First-principles data

Formula	Symmetry	Case	Method	Remark	Result
Ba2In5Al3	C222, orthorhombic	-	DFT (r2SCAN)	-	lattice constant a 6.840 Å; lattice constant b 6.852 Å; lattice constant c 11.76 Å
Zr2TiN	P63/mmc, hexagonal	(11-20)-oriented surface, d_slab = 7.9 Å	r²SCAN+D3(BJ)-ATM+SOC	-	work function 3.07 eV
Mo4Ge3Si5	P4mm	neutral Si vacancy (site 5 of 5), 48-atom cell, from the pure elements	MACE-MPA-0 (machine-learned potential)	-	defect formation energy 2.62 eV
CaPb2O2Cl2	C2/m, monoclinic	-	r²SCAN+rVV10	-	energy of formation -2.00 eV/atom
WMo3S6Te2	Pm	neutral S vacancy (site 6 of 6), 24-atom cell	hybrid DFT (HSE06)	-	calculated widest gap near the Fermi level 0.344 eV; calculated gap between filled and empty levels 0.344 eV
TiTaCo3Cu	R3m, rhombohedral	-	hybrid DFT (HSE06)	-	density of states within about 0.4 eV of the Fermi level 0.649 states/eV per atom
Al5Ga3P4As4	Cm, monoclinic	-	DFT-PBEsol	-	hole mass (harmonic mean over directions) 0.312 m_e; shear modulus (Hill average) 40.91 GPa; Young's modulus (Hill average) 103.0 GPa; highest zone-centre vibration of the computed cell 420.1 cm⁻¹; energy of mixing from Ga2PAs and Al2PAs in the P21/m structure -8.412 meV/atom; Poisson's ratio (Hill average) 0.259
CaIrFeGe2	I-4m2, tetragonal	Cu on the Fe site, substitution level 1/5	hybrid DFT (HSE06)	doubtful: it includes the strain energy of another functional's geometry	substitution energy 0.11 eV
AgP2VS6	-	Mg substituting for P in a sheet, 1 in 4	hybrid DFT (HSE06)	not the ground state; doubtful	ionization energy 6.38 eV
PtCu4	-	(001) surface slab, roughly 7 Å in thickness, outermost Cu sites occupied by Fe	HSEsol	-	net moment 1.38 μB/atom
TaPtCuZn	F-43m, cubic	-	hybrid DFT (HSE06)	-	density of states within about 0.4 eV of the Fermi level 0.263 states/eV per atom
GdGa2	P6/mmm, hexagonal	(10-11)-oriented surface, d_slab = 10.8 Å	HSEsol	-	net moment 2.41 μB/atom
rock-salt InAs	Fm-3m	Ta substituting for In, 1 in 16	DFT-PBEsol	doubtful	substitution energy -0.16 eV
CaAg2SiSe4	I222, orthorhombic	(100)-oriented surface, d_slab = 14.1 Å	r²SCAN+D3(BJ)	-	ionization energy 5.22 eV
FrCdCl3	Pm-3m	neutral Fr vacancy, 40-atom cell, from the pure elements	DFT (r2SCAN)	-	defect formation energy 6.08 eV
CaPd2O4	I41/a	neutral Ca-on-Pd antisite, 28-atom cell	DFT (r2SCAN)	-	mean outward shift of the defect site's first shell of neighbours 0.252 Å; largest shift of a host atom 0.313 Å
V2MoSi	P42/mmc	-	DFT (r2SCAN)	-	lattice constant a 4.709 Å; lattice constant c 4.840 Å
BaMgBiH	P4/nmm, tetragonal	(100)-oriented surface, d_slab = 9.4 Å	DFT (LDA)	-	electron affinity 2.56 eV
Rb4IrO4	C2/m, monoclinic	-	DFT-PBEsol	-	elastic Debye temperature 201.9 K
LaScAgGa	-	(110) film, about 13 Å thick, with Sn for the outermost Ga	MS-PBEl	-	density of states within about 0.2 eV of the Fermi level 0.877 states/eV per atom
Pt3TeSSe4	P3, trigonal	neutral Te-on-Se antisite defect (site 2 of 2), 27-atom cell, μ_i = μ_i(pure element)	rev-vdW-DF2	-	defect formation energy 0.07 eV
NaBaNb2O6	P4/mmm, tetragonal	Sr on the Ba site, 16.7% Sr substitution	MS-B86bl	-	density of states within about 0.4 eV of the Fermi level 0.166 states/eV per atom
Au6Ag5In	Immm, orthorhombic	-	hybrid DFT (HSE06)	-	density of states within about 0.4 eV of the Fermi level 0.236 states/eV per atom
Mg2Al2Se3Te2	P-3m1, trigonal	2D form, 1L	rVV10	-	calculated band gap 1.93 eV
U2Co2In	P4/mbm, tetragonal	-	DFT-PBEsol	-	density of states within about 0.2 eV of the Fermi level 1.554 states/eV per atom
URhSn	P-62m, hexagonal	neutral vacancy on the Rh sublattice (next to 3 Sn and 6 U), 27-atom cell, μ_i = μ_i(pure element)	DFT-PBEsol	-	defect formation energy 2.35 eV
MgZn7S5Se3	Cm, monoclinic	neutral vacancy on the Se sublattice (site 3 of 3), 32-site supercell	DFT (LDA)	-	calculated widest gap near the Fermi level 1.550 eV; calculated gap between filled and empty levels 1.550 eV
Ti2In5	P4/mbm, tetragonal	Ta on the Ti site, substitution level 1/8	AM05	-	density of states within about 0.4 eV of the Fermi level 0.636 states/eV per atom
TeSe5	C2, monoclinic	-	DFT-PBEsol	-	elastic Debye temperature 210.1 K
MnPt2Ni9	-	(0001) surface slab, ~12 Å slab cut parallel to {111} of the cubic parent structure, with Pd occupying the outermost Ni sites	DFT-PBEsol	-	work function 5.27 eV
Pt3S2Se2Te2	Cm, monoclinic	-	hybrid DFT (HSE06)	-	density of states within about 0.2 eV of the Fermi level 0.156 states/eV per atom
GaAlNAs	P2221, orthorhombic	-	hybrid DFT (HSE06)	doubtful: it includes the strain energy of another functional's geometry	energy of formation -0.40 eV/atom